Computed values

MoSSe in P$\bar{6}$m2, +1% (0001) biaxial strain
functional: LDA
mean atomic volume: 18 Å^3/atom